DFT results

Crystal  Symmetry  System  Functional  Result
ZrSc2ZnN4  I-4  -  GGA-PBEsol  min. optical phonon freq. at Γ (imag. as negative) 160.5 cm⁻¹; average high-frequency dielectric constant 7.199; n∞ (orientational average) 2.683; extraordinary minus ordinary refractive index -0.033
W5Mo4  I4/mmm  at 5 GPa  GGA-PBEsol  min. optical phonon freq. at Γ (imag. as negative) 122.3 cm⁻¹
cinnabar-type HgSe  -  +1.5% isotropic strain within the (11-20) plane  MACE-MPA-0+D3(BJ) (machine-learned potential)  min. optical phonon freq. at Γ (imag. as negative) 23.66 cm⁻¹
Nb4VCrC2N4  Cm  -1.5% biaxial strain in the (100) plane  PET-OMAD-S (machine-learned potential)  min. optical phonon freq. at Γ (imag. as negative) 175.0 cm⁻¹